Simulation summary

* saddle point for the gas-phase Pt(CH3)2F4 + Al(CH3)3 → Pt(CH3)3F3 + Al(CH3)2F ligand-exchange reaction, reaction path with 2S+1 = 1: ωB97X-D3(BJ) r(Pt–F) for the bond being broken 2.10 Å, Pt–F Mayer BO (bond being broken) 0.30, r(Al–C) for the bond being broken 2.05 Å, Al–C Mayer BO (bond being broken) 0.72, interatomic distance R(Pt-C) of the incipient bond 3.05 Å, Mayer bond order of the forming Pt-C bond 0.31
* gas-phase conversion of Pt(CH3O)2F4 to Pt(CH3O)3F3 via protonolysis by CH3OH with release of HF: ωB97X-D3(BJ) length of the reacting Pt–F bond in the first reactant 1.89 Å, Mayer's bond order for the reacting platinum-fluorine bond in the first-listed reactant 0.74, Hirshfeld charge q_Pt in reactant 1 0.80 e, H–O bond length (reacting bond, second reactant) 0.96 Å, MBO(H–O) for the reacting bond in the second reactant 0.98
* protolytic cleavage of a ligand from PtF6 by (CH3)2NNH2 yielding Pt(CH3N(CH3)NH)F5 and HF in the gas phase: ωB97X-D3(BJ) length of the reacting Pt–F bond in the first reactant 1.82 Å, Mayer's bond order for the reacting platinum-fluorine bond in the first-listed reactant 0.93, Hirshfeld charge q_Pt in reactant 1 1.05 e, H–N bond length (reacting bond, second reactant) 1.01 Å, MBO(H–N) for the reacting bond in the second reactant 0.99